First-principles data

Task: estimate the PBE+D3 result for willemite-II Si₃N₄ (remark: doubtful: it includes the strain energy of another functional's geometry).
Answer: energy relative to the P63/m structure 85.56 meV/atom

Q: What does WC give for γ-Ge3N4 (Fd-3m) (remark: doubtful: it includes the strain energy of another functional's geometry)?
A: The energy relative to the P63/m structure is 53.00 meV/atom.